Calculated properties

* In-Ga-Zn oxide (amorphous, 10:1:1 metal atomic ratio), In atom (with a share of the trapped electrons; neighbours O at 2.14, 2.18, 2.39 and 2.49 Å; nearest metal In at 3.20 Å; 1.79 Å from the defect) at an O vacancy (charge 0; the missing O was bonded to 3 In; nearest metals In at 1.8 Å, In at 1.8 Å, In at 3.0 Å, In at 3.2 Å and In at 3.5 Å): DFT-r2SCAN (remark: not checked against measurements; a learned potential made the glass; with the core hole its sign may differ) initial-state chemical shift of the In 1s binding energy from its mean in the defect-free film 0.40 eV, initial-state In 1s core-level binding energy shift relative to the same atom in the defect-free structure 0.19 eV
* low-density amorphous InGaZnO4 (5.53 g/cm³), In atom (bonded to 4 O; to 5 O without the defect; 2.83 Å from the defect) at an O vacancy holding one H (charge +1; as H on metal; the missing O was bonded to 3 In and 1 Zn; nearest metals In at 1.8 Å, In at 2.5 Å, In at 2.8 Å, In at 2.9 Å and Zn at 3.0 Å): DFT-r2SCAN (remark: not checked against measurements; a learned potential made the glass; without the cell's charged background, about 0.2 eV higher per unit of positive charge; with the core hole its sign may differ) initial-state chemical shift of the In 1s binding energy from its mean in the defect-free film 0.18 eV, initial-state In 1s core-level binding energy shift relative to the same atom in the defect-free structure 0.10 eV
* In-Ga-Zn oxide (amorphous, 4:2:3 metal atomic ratio), In atom (bonded to 6 O; 3.86 Å from the defect) at interstitial H (charge -1; as a hydroxyl; nearest metals Zn at 2.3 Å, Ga at 2.5 Å, Zn at 2.6 Å, In at 2.8 Å and Zn at 2.9 Å): DFT-r2SCAN (remark: not checked against measurements; a learned potential made the glass; it may ionize in a larger cell; metals trap two of the electrons, and in HSE06 such forms are almost never as stable as charge +1; includes a lasting rearrangement of the glass; without the cell's charged background, about 0.2 eV higher per unit of positive charge; with the core hole its sign may differ) initial-state chemical shift of the In 1s binding energy from its mean in the defect-free film 0.00 eV, initial-state In 1s core-level binding energy shift relative to the same atom in the defect-free structure -0.14 eV
* amorphous In-Ga-Zn oxide (In:Ga:Zn = 4:1:1), In atom (bonded to 5 O; to 6 O without the defect; 2.65 Å from the defect) at an O vacancy (charge +2; the missing O was bonded to 3 In and 1 Zn; nearest metals In at 2.4 Å, In at 2.6 Å, Zn at 2.6 Å, In at 2.7 Å and In at 3.3 Å): DFT-r2SCAN (remark: not checked against measurements; a learned potential made the glass; without the cell's charged background, about 0.2 eV higher per unit of positive charge; with the core hole its sign may differ) initial-state chemical shift of the In 1s binding energy from its mean in the defect-free film 0.37 eV, initial-state In 1s core-level binding energy shift relative to the same atom in the defect-free structure 0.22 eV
* In-Ga-Zn oxide (amorphous, 5:1:3 metal atomic ratio), In atom (bonded to 6 O; 2.79 Å from the defect) at interstitial H (charge +1; as a hydroxyl; nearest metals Zn at 2.6 Å, In at 2.8 Å, Zn at 2.8 Å, In at 2.9 Å and Ga at 3.0 Å): DFT-r2SCAN (remark: not checked against measurements; a learned potential made the glass; includes a lasting rearrangement of the glass; without the cell's charged background, about 0.2 eV higher per unit of positive charge; with the core hole its sign may differ) initial-state chemical shift of the In 1s binding energy from its mean in the defect-free film -0.15 eV, initial-state In 1s core-level binding energy shift relative to the same atom in the defect-free structure 0.26 eV
* a-InZnO (In:Zn = 2:1), In atom (bonded to 6 O; 3.80 Å from the defect) at an O vacancy (charge +2; the missing O was bonded to 4 In; nearest metals In at 2.0 Å, In at 2.1 Å, In at 2.3 Å, In at 2.6 Å and In at 3.4 Å): DFT-r2SCAN (remark: not checked against measurements; a learned potential made the glass; without the cell's charged background, about 0.2 eV higher per unit of positive charge; with the core hole its sign may differ) initial-state chemical shift of the In 1s binding energy from its mean in the defect-free film -0.17 eV, initial-state In 1s core-level binding energy shift relative to the same atom in the defect-free structure 0.23 eV
* a-InGaO (In:Ga = 3:1), In atom (bonded to 4 O; to 5 O without the defect; 3.57 Å from the defect) at an O vacancy holding one H (charge -1; as H on metal; the missing O was bonded to 3 In and 1 Ga; nearest metals In at 2.0 Å, Ga at 2.1 Å, In at 2.5 Å, In at 3.3 Å and In at 3.6 Å): DFT-r2SCAN (remark: not checked against measurements; a learned potential made the glass; it may ionize in a larger cell; metals trap two of the electrons, and in HSE06 such forms are almost never as stable as charge +1; includes a lasting rearrangement of the glass; without the cell's charged background, about 0.2 eV higher per unit of positive charge; with the core hole its sign may differ) initial-state chemical shift of the In 1s binding energy from its mean in the defect-free film 0.09 eV, initial-state In 1s core-level binding energy shift relative to the same atom in the defect-free structure 0.06 eV
* In-Ga-Zn oxide (amorphous, 5:1:6 metal atomic ratio), In atom (bonded to 4 O; to 5 O without the defect; 2.45 Å from the defect) at an O vacancy (charge 0; the missing O was bonded to 2 In and 2 Zn; nearest metals Zn at 2.1 Å, In at 2.3 Å, Zn at 2.3 Å, In at 2.5 Å and Zn at 2.9 Å): DFT-r2SCAN (remark: not checked against measurements; a learned potential made the glass; it may ionize in a larger cell; with the core hole its sign may differ) initial-state chemical shift of the In 1s binding energy from its mean in the defect-free film 0.44 eV, initial-state In 1s core-level binding energy shift relative to the same atom in the defect-free structure 0.62 eV
* a-InZnO (In:Zn = 1:3), In atom (bonded to 6 O; 3.34 Å from the defect) at an O vacancy holding one H (charge -1; as H on metal; the missing O was bonded to 3 In and 1 Zn; nearest metals In at 1.7 Å, Zn at 2.0 Å, Zn at 2.2 Å, Zn at 2.7 Å and Zn at 3.0 Å): DFT-r2SCAN (remark: not checked against measurements; a learned potential made the glass; it may ionize in a larger cell; metals trap two of the electrons, and in HSE06 such forms are almost never as stable as charge +1; without the cell's charged background, about 0.2 eV higher per unit of positive charge; with the core hole its sign may differ) initial-state chemical shift of the In 1s binding energy from its mean in the defect-free film -0.25 eV, initial-state In 1s core-level binding energy shift relative to the same atom in the defect-free structure -0.31 eV
* amorphous In-Ga-Zn oxide (In:Ga:Zn = 1:1:2), In atom (neighbours O at 2.11, 2.15, 2.17, 2.20, 2.32 and 2.32 Å; nearest metal Zn at 3.11 Å), defect-free, quenched sample 4: DFT-r2SCAN (remark: not checked against measurements; a learned potential made the glass) initial-state chemical shift of the In 1s binding energy from its mean in the defect-free film 0.03 eV
* In-Ga-Zn oxide (amorphous, 2:1:1 metal atomic ratio), In atom (bonded to 5 O; 3.83 Å from the defect) at an O vacancy (charge +2; the missing O was bonded to 2 In and 1 Ga; nearest metals In at 2.2 Å, Ga at 2.7 Å, Zn at 2.7 Å, In at 2.7 Å and Zn at 3.0 Å): DFT-r2SCAN (remark: not checked against measurements; a learned potential made the glass; without the cell's charged background, about 0.2 eV higher per unit of positive charge; with the core hole its sign may differ) initial-state chemical shift of the In 1s binding energy from its mean in the defect-free film 0.15 eV, initial-state In 1s core-level binding energy shift relative to the same atom in the defect-free structure 0.05 eV
* In2O3 (amorphous), In atom (with a share of the trapped electrons; neighbours O at 2.15, 2.17, 2.51 and 2.52 Å; nearest metal In at 3.09 Å; 1.71 Å from the defect) at an O vacancy (charge 0; the missing O was bonded to 3 In; nearest metals In at 1.7 Å, In at 2.1 Å, In at 2.3 Å, In at 3.3 Å and In at 4.0 Å): DFT-r2SCAN (remark: not checked against measurements; a learned potential made the glass; the structure isn't a minimum in HSE06; it may ionize in a larger cell; with the core hole its sign may differ) initial-state chemical shift of the In 1s binding energy from its mean in the defect-free film 0.43 eV, initial-state In 1s core-level binding energy shift relative to the same atom in the defect-free structure 0.23 eV